Calculated properties

| Formula | Symmetry | System | Functional | Remark | Result |
|---|---|---|---|---|---|
| MgScGa(0 0 1) surface | Pnma | film thickness 12.4 Å | PBEsol | - | D(E) averaged from about 0.2 eV below to about 0.2 eV above E_F 0.806 states/eV per atom |
| SrRuPF(1 0 0) surface | P4/nmm | film thickness 8.0 Å | r²SCAN | - | D(E) averaged from about 0.2 eV below to about 0.2 eV above E_F 0.302 states/eV per atom |
| Ag3Cu2(1 1 0) surface | P4mm | film thickness 8.1 Å | PBEsol | doubtful | D(E) averaged from about 0.2 eV below to about 0.2 eV above E_F 0.330 states/eV per atom |
| Ba4AsP | P4/mmm | (101) surface, 13.2 Å film | r²SCAN | - | D(E) averaged from about 0.2 eV below to about 0.2 eV above E_F 0.694 states/eV per atom |
| MnPt7Ge2(1 0 0) surface | I4/mmm | film thickness 3.9 Å | r²SCAN | doubtful | D(E) averaged from about 0.2 eV below to about 0.2 eV above E_F 0.458 states/eV per atom |
| Mg4Pt5Cu(1 0 1) surface | P4/mmm | film thickness 11.6 Å | HSE06 | doubtful | D(E) averaged from about 0.2 eV below to about 0.2 eV above E_F 0.235 states/eV per atom |
| MgTi2Nb | P4/mmm | (110) surface, 7.0 Å film | r²SCAN | - | D(E) averaged from about 0.2 eV below to about 0.2 eV above E_F 1.497 states/eV per atom |
| TiRhSi | - | (100) film, about 12 Å thick, with Hf for the outermost Ti | r²SCAN | - | D(E) averaged from about 0.2 eV below to about 0.2 eV above E_F 0.643 states/eV per atom |
| Co4ZnGa3 | R-3m | (11-20) surface, 10.0 Å film | r²SCAN | doubtful: the cells may be in different spin or electronic states, so their differences needn't come from the stated change | D(E) averaged from about 0.2 eV below to about 0.2 eV above E_F 0.646 states/eV per atom |
| Hf3Mn2Fe(1 1 0) surface | P4/mmm | film thickness 8.8 Å | PBEsol | - | D(E) averaged from about 0.2 eV below to about 0.2 eV above E_F 1.031 states/eV per atom; DOS spin polarization near E_F -54.07 %; maximum local spin moment 2.435 μ_B |
| Ta5Mo4Pt | P4/mmm | - | PBEsol | - | D(E) averaged from about 0.2 eV below to about 0.2 eV above E_F 0.753 states/eV per atom; arithmetic mean of the Voigt and Reuss shear moduli 86.77 GPa; Young's modulus E in the Hill approximation 233.1 GPa; elastic constant C11 387.0 GPa; elastic constant C12 188.4 GPa; elastic constant C13 165.8 GPa |
| IrNiSi(1 1 0) surface | F-43m | film thickness 3.8 Å | HSE06 | - | D(E) averaged from about 0.2 eV below to about 0.2 eV above E_F 0.625 states/eV per atom |
| CeRu2P2(1 0 0) surface | I4/mmm | film thickness 4.0 Å | HSE06 | - | D(E) averaged from about 0.2 eV below to about 0.2 eV above E_F 0.291 states/eV per atom |
| Zr6Zn5In | Immm | (001) surface, 13.1 Å film | PBEsol | - | D(E) averaged from about 0.2 eV below to about 0.2 eV above E_F 0.931 states/eV per atom |
| L10 TaIr(1 1 0) surface | - | film thickness 8.1 Å | HSE06 | - | D(E) averaged from about 0.2 eV below to about 0.2 eV above E_F 0.633 states/eV per atom |
| Y2Ni2Se | R-3m | - | r²SCAN | - | D(E) averaged from about 0.2 eV below to about 0.2 eV above E_F 0.640 states/eV per atom; DOS spin polarization near E_F -32.80 %; maximum local spin moment 0.363 μ_B |